Simulation summary

A (100) slab of orthorhombic Al2CdP4Si (No. 31) was studied in r2SCAN+rVV10, where its E_surf equals 0.98 J m-2.
Within GGA-PBEsol, orthorhombic praseodymium palladium tin oxide (Pr2PdSnO7) (No. 74) is found to have a formation enthalpy of -2.20 eV/atom.
trigonal scandium zirconium mercury boride (Sc2Zr3Hg4B8) (No. 164) was studied in r²SCAN, where its net magnetic moment μ equals 0.00 μ_B/atom.
Within HSE, hexagonal niobium oxide (Nb2O5) (No. 172) is found to have a calculated bandgap of 3.47 eV. Measurements on Nb2O5 (amorphous) find a band gap of 3.4 eV.
A (100) slab of orthorhombic intermetallic GdAl (No. 57) was studied in r²SCAN, where its E_surf equals 1.19 J m-2.
tetragonal gadolinium niobium oxide (GdNbO4) (No. 141) was studied in r²SCAN, where its D_calc equals 5.78 g/cm3, its decomposition energy (negative if stable) equals 111 meV/atom and its crystal binding energy relative to isolated atoms equals 6.94 eV/atom.
cubic intermetallic MgPd2Pb (No. 225) was studied in r²SCAN, where its formation enthalpy equals -0.47 eV/atom.
Within r²SCAN, a (001) slab of orthorhombic yttrium cobalt germanide (YCoGe2) (No. 63) (NSP calculation) is found to have a work function Φ of 4.19 eV.
Within r²SCAN, tetragonal intermetallic TaW8 (No. 139) is found to have a cell volume per atom of 16.1 Å³ per atom.
hexagonal titanium tantalum sulfide (TiTa3S6) (No. 182) was studied in r2SCAN+rVV10, where its cell volume per atom equals 17.8 Å³ per atom.
Within r2SCAN+rVV10, a (131) slab of monoclinic lithium hafnium telluride (Li2HfTe3) (No. 12) is found to have an E_surf of 0.44 J m-2.
tetragonal Ni9SiTe2 (No. 115) was studied in r²SCAN, where its cell volume per atom equals 14.2 Å³ per atom.
Within r²SCAN, BaSrSc6Ti2Os6Sb2 (Pmm2) is found to have a net magnetic moment μ of 0.00 μ_B/atom.
triclinic AlS3Si (No. 2) was studied in optB86b-vdW, where its D_calc equals 2.28 g/cm3 and its decomposition energy (negative if stable) equals 99 meV/atom.
CdMnSn2O7 (Cmcm) was studied in r²SCAN, where its calculated minimum vertical gap between the valence and conduction bands equals 1.54 eV and its calculated band gap with SOC equals 1.53 eV.
Within r²SCAN, cubic intermetallic ScRu2Ga (No. 225) is found to have a D_calc of 8.89 g/cm3, a decomposition energy (negative if stable) of 55 meV/atom, a crystal binding energy relative to isolated atoms of 5.32 eV/atom and a D(E_F) of 1.13 per eV per atom.
Within r²SCAN, Ca3SiO5 (I4/m) is found to have a D_calc of 3.42 g/cm3 and a crystal binding energy relative to isolated atoms of 6.03 eV/atom. As measured, Ca3SiO5 (hatrurite, R3m) has a density of 3.02 g/cm³.
monoclinic scandium tantalum sulfide (Sc2TaS6) (No. 12) was studied in r2SCAN+D4, where its D_calc equals 3.90 g/cm3, its decomposition energy (negative if stable) equals 122 meV/atom and its D(E_F) equals 0.36 per eV per atom.
Within r²SCAN, Ti5In2B8 (P-6m2) is found to have a net magnetic moment μ of 0.00 μ_B/atom.
Within r²SCAN, tetragonal F2O4TeZn2 (No. 136) is found to have a net magnetic moment μ of 0.00 μ_B/atom.
Within r²SCAN, the (11-20) surface of CaRh3Ga2 (P6/mmm) is found to have an E_surf of 1.62 J m-2.
Within r²SCAN, orthorhombic sodium rhodium phosphide (NaRh5P3) (No. 63) is found to have a modulus of rigidity (G) of 38 GPa and a Young's modulus of 105 GPa.
trigonal CaLaLi4SbSeTe2 (No. 156) was studied in r2SCAN+rVV10, where its net magnetic moment μ equals 0.00 μ_B/atom.
Within r2SCANh, triclinic Cu12Ge5PbS24Zn6 (No. 1) is found to have a formation enthalpy of -0.57 eV/atom.